The reaction Ru(EtCp)2 → C14H17Ru* + H* (by C-H scission; Ru(EtCp)2 = bis(ethylcyclopentadienyl)ruthenium) at a full inhibitor layer of C6H6 (bound by C6H6 → C6H6*; 2.5 per nm²) on bare Ru(0001) surface (1.57 nm² surface unit cell) was studied in r2SCAN+rVV10 (remark: not checked against measurements; includes a rearrangement of the surface; the inhibitors move aside, over an unknown barrier), where its transition-state energy relative to the separated reactants equals 0.97 eV, its activation barrier from the adsorbed state equals 1.78 eV, its transition-state energy difference between the inhibited and uninhibited surfaces (inhibited − uninhibited, each at its best site) equals 3.26 eV and its energy change of reaction from isolated reactants to adsorbed products equals 0.22 eV.